Within r²SCAN+rVV10, single Ir atom on freestanding 1T-PtSe2 monolayer with one Se vacancy in the top Se layer (adatom binding site reached from the lower side) (remark: this method missed its lab check) is found to have a h above the central plane of the sheet of -2.84 Å. Within r²SCAN+rVV10, single Na atom on freestanding h-BN monolayer with a 21.8° tilt grain boundary of pentagon-heptagon (5-7) pairs containing B-B bonds (transition-state structure for through-plane migration across the sheet) is found to have a h above the central plane of the sheet of -0.02 Å, a Bader charge on the Na atom of 0.83 e, a Na magnetic moment (Hirshfeld) of 0.07 Bohr magnetons, a total spin moment M_tot of 1 Bohr magnetons, a nearest-neighbor Na–N distance of 1.98 Å and a nearest-neighbor Na–B distance of 2.10 Å. Within r²SCAN+rVV10, single Mo atom on freestanding 1T-PtSe2 monolayer with one Se vacancy in the top Se layer (transition-state structure for through-plane migration across the sheet) is found to have a h above the central plane of the sheet of -2.18 Å, a Bader charge on the Mo atom of 0.87 e, a Mo magnetic moment (Hirshfeld) of 3.01 Bohr magnetons, a total spin moment M_tot of 6 Bohr magnetons, a nearest-neighbor Mo–Se distance of 2.40 Å and a nearest-neighbor Mo–Pt distance of 2.93 Å. single Cu atom on free-standing monolayer 1H-MoTe2 with one Te of the top layer substituted by O (adatom binding site reached from the lower side) was studied in r²SCAN+rVV10 (remark: this method missed its lab check), where its h above the central plane of the sheet equals -2.80 Å. single Cr atom on free-standing monolayer 1H-MoTe2 with one Te of the top layer substituted by O (at the preferred binding site) was studied in r²SCAN+rVV10, where its h above the central plane of the sheet equals 1.89 Å, its Bader charge on the Cr atom equals 0.89 e, its Cr magnetic moment (Hirshfeld) equals 3.47 Bohr magnetons, its total spin moment M_tot equals 4 Bohr magnetons, its nearest-neighbor Cr–O distance equals 1.80 Å and its nearest-neighbor Cr–Mo distance equals 2.46 Å. Within r²SCAN+rVV10, one Ne atom on free-standing monolayer 1H-MoS2 with O in place of one S of the upper face (at the TS for diffusion through the layer) (remark: bonds of the sheet break open; new bonds form within the sheet) is found to have a height above the sheet's mid-plane of -1.13 Å, a radial distance from the surface normal through the defect centre of 1.35 Å, a Ne Bader charge of -0.07 e, a nearest-neighbor distance from guest Ne to sheet Mo of 2.32 Å, a hole enlargement (displacement away from the guest in the sheet plane, averaged over the nearest atoms) of 1.44 Å and a maximum atomic displacement Δr_max within the membrane of 1.44 Å. Within r²SCAN+rVV10, one Ni atom on free-standing monolayer 1H-WS2 with a vacancy of one W and three of its S neighbours (cut from the upper face) (at the transition state for passing through) is found to have a h above the central plane of the sheet of -0.18 Å, a Bader charge on the Ni atom of 0.30 e, a Ni magnetic moment (Hirshfeld) of 0.30 Bohr magnetons, a total spin moment M_tot of 2 Bohr magnetons, a nearest-neighbor Ni–S distance of 2.15 Å and a nearest-neighbor Ni–W distance of 2.79 Å. Within r²SCAN+rVV10, one indium atom on free-standing monolayer 1H-WSe2 with one tungsten vacancy (at the preferred binding site) is found to have a h above the central plane of the sheet of 0.00 Å, a Bader charge on the In atom of 1.20 e, an In magnetic moment (Hirshfeld) of 0.09 Bohr magnetons, a total spin moment M_tot of 3 Bohr magnetons and a nearest-neighbor In–Se distance of 2.68 Å. one Nb atom on free-standing monolayer h-BN with a 21.8° tilt boundary of pentagons and heptagons, with B-B bonds (where it lands from below) was studied in r²SCAN+rVV10 (remark: this method missed its lab check), where its h above the central plane of the sheet equals -1.78 Å. Within r²SCAN+rVV10, single Fe atom on freestanding 1T-PtSe2 monolayer with one Se vacancy in the top Se layer (adatom binding site reached from the lower side) (remark: this method missed its lab check) is found to have a h above the central plane of the sheet of -1.32 Å. Co adatom on a free-standing 1H-WSe2 monolayer containing a single top-layer Se vacancy (transition-state structure for through-plane migration across the sheet) was studied in r²SCAN+rVV10, where its h above the central plane of the sheet equals -1.80 Å, its Bader charge on the Co atom equals 0.26 e, its Co magnetic moment (Hirshfeld) equals 1.15 Bohr magnetons, its total spin moment M_tot equals 1 Bohr magnetons, its nearest-neighbor Co–Se distance equals 2.15 Å and its nearest-neighbor Co–W distance equals 2.21 Å. Within r²SCAN+rVV10, Y single atom on suspended monolayer h-BN with a single V_N defect (transition-state structure for through-plane migration across the sheet) (remark: a lower path may be missing) is found to have a h above the central plane of the sheet of -0.53 Å, a Bader charge on the Y atom of 1.91 e, an Y magnetic moment (Hirshfeld) of 0.00 Bohr magnetons, a total spin moment M_tot of 0 Bohr magnetons, a nearest-neighbor Y–N distance of 2.24 Å and a nearest-neighbor Y–B distance of 2.28 Å.